formula; symmetry; method; calculated bandgap energy [eV]
PbLaO2Cl; Cmcm; r2SCAN+rVV10; 3.47
palladium(II) fluoride; I4_1/amd; HSE; 3.42